Simulation summary

[HSE06-D3(BJ)//r2SCAN+rVV10] amorphous SiO2 with 4.1 OH per nm², (2,4-dimethylpentadienyl)(ethylcyclopentadienyl)ruthenium adsorbed, 1.45 nm² cell (remark: not checked against measurements; one patch of a glass that a learned potential made; the slab has a lower form): ΔE_ads for the molecularly adsorbed state (negative = stable) = -1.34 eV